Calculations on the band of the scissor of PH2 bonded to Si (one mode per cell) at the reacting site after the step PH3(g) → PH2* + H* (at two neighbouring top atoms (bare Si and bare Si)) on otherwise H-covered Si(111) (1.2 nm² cell) with PBEsol (remark: not checked against measurements; the product may have lower forms; rough, from few k-points) yield an absolute IR intensity A per cell (E ∥ surface, both directions summed) of 5.8 km/mol.